| Formula | Space group | Functional | Remark | Formation energy [eV/atom] |
|---|---|---|---|---|
| VWC2 | Pmm2 | DFT (PBE) | - | -0.1 |
| Ni2FeO4 | Fd-3m | DFT (PBEsol) | doubtful: it includes the strain energy of another functional's geometry | -1.0 |
| Au4GaBa | P6/mmm | DFT-LDA | - | -0.3 |
| HfWO4 | Pc | DFT (PBE) | doubtful: it includes the strain energy of another functional's geometry | -2.5 |